Crystal  Symmetry  Case  Method  Remark  Result
a single Mg adatom on bare InP(110)  -  -  transition-state theory on HSE06//r2SCAN+rVV10 with r2SCAN+rVV10's prefactor  the same calculation in r2SCAN+rVV10 missed its lab check on barriers; the adatom is metastable, as it's lower once it enters or rearranges the surface; the prefactor is assumed, and may be tenfold off  rate per path of hopping in the easiest direction (25 °C) 0.50 s⁻¹; rate per path of hopping in the easiest direction (100 °C) 220 s⁻¹; rate per path of hopping in the easiest direction (250 °C) 220000 s⁻¹; rate per path of hopping in the easiest direction (400 °C) 1e+07 s⁻¹
monoclinic ZrO<sub>2</sub>  -  Nb<sub>Zr</sub>-O<sub>i</sub> associate, charge 0, spin 1/2, about C1 symmetry, nucleus: O with 3 Zr at 2.06 to 2.12 Å, 4.41 Å from the atom with the most spin  r2SCAN on HSE06 geometries  this charge is never the stable one; in a test radical the isotropic part was over 25% off the all-electron value  isotropic ¹⁷O hyperfine coupling a -6.94 MHz; axial ¹⁷O hyperfine coupling b (A∥ = a + 2b) -3.78 MHz
amorphous SiO<sub>2</sub> (OSiMe3: 2.1 nm⁻², OH: 2.1 nm⁻²)  -  surface C atom (bonded to 3 H, and to C of the adsorbate; level with the adsorbate-free surface's top heavy atom) beside reacted CO (turned into C2H3O (with CH3 from the slab, on Si)), coverage = 0.69/nm2  r2SCAN ΔSCF on r2SCAN+rVV10 geometries  its lab check passed, but had no case like this; one small patch, and a learned potential made the glass; the surface is metastable, as it has a lower form; other products may be lower  core-level C 1s binding energy (from the vacuum level of the adsorbate-free surface, calibrated to one measured line) 289.65 eV
indium zinc oxide (amorphous, 5 In per 1 Zn)  -  In atom (neighbours O at 2.06, 2.11, 2.13 and 2.17 Å; H at 1.89 Å; nearest metal Zn at 2.99 Å; 1.89 Å from the defect) at an O vacancy holding one H (charge +1; as H on metal; the missing O was bonded to 3 In and 1 Zn; nearest metals In at 2.1 Å, In at 2.2 Å, In at 2.6 Å, Zn at 3.3 Å and In at 3.4 Å)  DFT-r2SCAN  such values missed their lab check, which had only other elements; a learned potential made the glass  quadrupole coupling C_Q of ¹¹⁵In 240 MHz; field-gradient asymmetry η 0.37
Ru(0001)-(2×2) with 0.25 ML of O in hcp sites  -  surface Ru atom (bonded to O and 9 Ru, and to 2 C of the adsorbate; 1.1 Å below the adsorbate-free surface's top heavy atom) beside intact adsorbed C2H2, coverage = 0.99/nm2  PBEsol ΔSCF on r2SCAN+rVV10 geometries  -  core-level Ru 3d5/2 binding energy (from the Fermi level, calibrated to one measured line) 280.28 eV; core-level Ru 3d5/2 binding-energy shift (relative to the substrate's own line) 0.29 eV
a-In–Ga–Zn–O with cation ratio In:Ga:Zn = 3:2:1  -  O atom (bonded to 3 In and 1 Ga; 3.56 Å from the defect) at interstitial H (charge +1; as a hydroxyl; nearest metals Ga at 2.5 Å, In at 2.6 Å, In at 2.7 Å, In at 2.8 Å and In at 2.8 Å)  DFT-r2SCAN  such values missed their lab check; a learned potential made the glass  quadrupole coupling C_Q of ¹⁷O 3.05 MHz; field-gradient asymmetry η 0.76
indium gallium oxide (amorphous, 1 In per 1 Ga)  -  O atom (bonded to 1 In and 2 Ga; 2.30 Å from the defect) at an O vacancy holding one H (charge -1; as H on metal; the missing O was bonded to 2 In and 2 Ga; nearest metals Ga at 1.9 Å, In at 2.1 Å, In at 2.2 Å, Ga at 2.3 Å and Ga at 3.6 Å)  DFT-r2SCAN  such values missed their lab check; a learned potential made the glass; metals trap two of the electrons, and in HSE06 such forms are almost never as stable as charge +1  quadrupole coupling C_Q of ¹⁷O 5.11 MHz; field-gradient asymmetry η 0.22
β-phase Si<sub>3</sub>N<sub>4</sub> (0001) surface with areal densities of 6.0 OH/nm² and 6.0 NH/nm²  -  band of the antisymmetric Hf-Cl stretch of Cl bonded to Hf (2 modes per cell) at the reacting site after the step O-H* + HfCl4 → O-HfCl3* + HCl, 1.5 nm² surface cell  r2SCAN+rVV10  not checked against measurements; the product may have lower forms; less sure, as it couples to atoms that were held  infrared intensity (per cell, field normal to the surface) 14 km/mol
indium zinc oxide (amorphous, 1 In per 3 Zn)  -  Zn atom (bonded to 4 O; 3.36 Å from the defect) at an O vacancy (charge 0; the missing O was bonded to 2 In and 1 Zn; nearest metals Zn at 1.2 Å, In at 1.9 Å, In at 2.1 Å, Zn at 3.2 Å and Zn at 3.4 Å)  HSE06 on r2SCAN geometries  such values missed their lab check; a learned potential made the glass  quadrupole coupling C_Q of ⁶⁷Zn 24.5 MHz
Rh atom inserted into amorphous AlN  -  0 charge state, average over supercells  DFT-r2SCAN  not checked against measurements; a learned potential made the glass  barrier to migrate 10 Å from its lowest site 3.28 eV
zinc-blende GaAs  -  Mg<sub>Ga</sub>-O<sub>As</sub> associate, charge 0, Cs symmetry, local vibrational mode: the highest of 4, shared by the defect's Mg and O  HSE06 at r2SCAN's lattice  -  harmonic wavenumber (64-site cell, one k-point) 481 cm-1
clean aluminum (111) surface  -  ordered monolayer of the phosphonic acid C10H6F17O3P (R-PO(OH)2 → RPO3H* + ½ H2, R = 1H,1H,2H,2H-perfluorodecyl), packing density 2.42 molecules/nm², 1 per supercell  rev-vdW-DF2  this kind of calculation missed its lab check; such tilts were far too large  tilt of the tails from the surface normal 56 degrees
Ag(111)/w-Ga<sub>0.67</sub>Sc<sub>0.33</sub>N(0001)/Ag(111) capacitor in short circuit  -  film: 8 cation layers, single domain, alloy ordering: zigzag minority-cation chains, electrodes: FCC Ag strained to film, interfaces: abrupt  PBEsol on r2SCAN+rVV10 geometries  not checked against measurements  out-of-plane electric field in the film (negative if it opposes the polarization) -3.9 MV/cm
hydroxylated (-111) surface of monoclinic HfO<sub>2</sub> with 2.3 terminal OH/nm² and 2.3 bridging OH/nm²  -  band of the antisymmetric Hf-O stretch of O bonded to three Hf and Ru (mixed with the Hf-O stretch of O bonded to two Hf and Ru; the lower in wavenumber of 2 such; 2 modes per cell) at the reacting site after the step O-H* + RuCp2 → O-Ru(C5H5)* + CpH, 1.3 nm² surface cell  DFT-PBEsol  the product may have lower forms  mean length of the stretching bonds 2.203 Å
amorphous GeS2  -  reaction Ge-S + NH3 → Ge-NH2 + H-S of one molecule with one Ge-S bond, at one 2.23 Å bond picked as typical, with the attacked Ge bonded to 4 S, and the leaving S to 2 Ge at an angle of 109° to the bond, with the molecule beside it, before it reacts  r2SCAN+rVV10  a learned potential made the glass  Bader charge of the attacked Ge 1.53 e; Bader charge of the leaving S -0.75 e; Bader charge of the molecule's N -1.27 e; Bader charge of the transferred H 0.48 e
hexagonal La2O3  P-3m1  Ti on La's site, net spin 1 μB at charge 0 and 0 μB at charge -1, in a metastable form at charge 0  DFT-r2SCAN  the spin is unsure; from an extrapolated curve; such values missed their lab check  relaxation energy (charge -1, from the geometry of charge 0) 1.07 eV